Calculated properties

At the r2SCAN ΔSCF on r2SCAN+rVV10 geometries level, a surface O atom (bonded to H and Si, and to Hf of the adsorbate; level with the adsorbate-free surface's top heavy atom) beside the adsorbed product of the step O-H* + Hf(OMe)4 → O-Hf(OMe)3* + MeOH on low-cristobalite SiO2 (101) facet terminated by single silanols at 4.9/nm² (coverage 0.61 per nm²) (remark: its lab check passed, but had no case like this; the product may have lower forms) shows a BE(O 1s) relative to E_vac of the surface prior to adsorption (single-line experimental calibration) of 539.51 eV, an O 1s binding energy shift relative to the substrate peak of 1.53 eV, a ΔBE_initial(O 1s) vs. substrate peak of 1.31 eV and a relaxation contribution to the O 1s chemical shift with respect to the substrate peak of 0.22 eV.